Computed values

With transition-state theory on rev-vdW-DF2//r²SCAN+rVV10 (no better than guessing on published processes), we obtain for the initial uptake of HfCl4 after the inhibitor butylphosphonic acid (100 Pa; a full layer wherever it stays) on bare Cu(111) as against amorphous TiO$_2$ with 4.1 × 10¹⁴ OH/cm² (precursor gas at 10 Pa) (remark: this method missed its lab check on sticking probabilities; first steps on ideal surfaces, not a film's selectivity; one patch of a glass that a learned potential made; the limits are for a further step that takes 1 s or no time; this approach missed its lab check on selectivity; uptake on Cu(111) is rough; uptake on TiO2 may be too high) a lower limit of log10 of the uptake rate on Cu(111) over that on TiO2 (150 °C) of -19.6, a lower limit of log10 of the uptake rate on Cu(111) over that on TiO2 (250 °C) of -19.0, a upper limit of log10 of the uptake rate on Cu(111) over that on TiO2 (150 °C) of -13.1 and a upper limit of log10 of the uptake rate on Cu(111) over that on TiO2 (250 °C) of -11.2.